formula, space group, system, theory, remark, result
rock-salt scandium monosulphide, -, -, PBE, -, density of states N(E) averaged over approximately E_F ± 0.2 eV 0.514 states/eV per atom; average v_F 7.451 10⁵ m/s
GeIr4Si3, "Pm, No. 6", with the lattice vectors of Pt4GeSi3, r2SCAN, -, density of states N(E) averaged over approximately E_F ± 0.2 eV 0.550 states/eV per atom
Fe3O6S, "R3, No. 146", at a pressure of 5 GPa, PBEsol, -, density of states N(E) averaged over approximately E_F ± 0.2 eV 0.701 states/eV per atom; spin polarisation near the Fermi level -64.85 %; max. atomic spin moment m_s 3.487 μB
WS (tungsten monosulfide), "P-6m2, No. 187", with the lattice vectors of NbS, MS2, -, density of states N(E) averaged over approximately E_F ± 0.2 eV 0.884 states/eV per atom; average v_F 5.326 10⁵ m/s
AsIV, -, sheet, PBE, -, density of states N(E) averaged over approximately E_F ± 0.2 eV 1.396 states/eV per atom; spin polarisation near the Fermi level 99.84 %; max. atomic spin moment m_s 1.216 μB
As2Br2MnV, "Pm, No. 6", -, revPBE, doubtful, density of states N(E) averaged over approximately E_F ± 0.2 eV 0.353 states/eV per atom; spin polarisation near the Fermi level 26.19 %
N2O2WY2, "P-6m2, No. 187", at a pressure of 2.5 GPa, PW91, -, density of states N(E) averaged over approximately E_F ± 0.2 eV 0.357 states/eV per atom
Al5Rh, "Amm2, No. 38", -, vdW-DF-cx, -, density of states N(E) averaged over approximately E_F ± 0.2 eV 0.396 states/eV per atom
Cl2MoP2Re, "Cm, No. 8", under biaxial strain of -3% in the (100) plane, LDA, -, density of states N(E) averaged over approximately E_F ± 0.2 eV 0.483 states/eV per atom
dhcp Al, P63/mmc, +0.75% shear strain between [1-100] and [11-20], PBE, -, density of states N(E) averaged over approximately E_F ± 0.2 eV 0.406 states/eV per atom; average v_F 13.00 10⁵ m/s; energy difference ΔE with respect to the unstrained lattice 0.068 meV/atom; shear stress 0.175 GPa
PtNiGeSi, Pmn21, +3% uniaxial strain along [010], PBEsol, -, density of states N(E) averaged over approximately E_F ± 0.2 eV 0.300 states/eV per atom; energy difference ΔE with respect to the unstrained lattice 3.872 meV/atom; axial stress under uniaxial loading (tensile positive) 3.274 GPa
AsBrMo, "P-6m2, No. 187", -, LDA, -, density of states N(E) averaged over approximately E_F ± 0.2 eV 0.915 states/eV per atom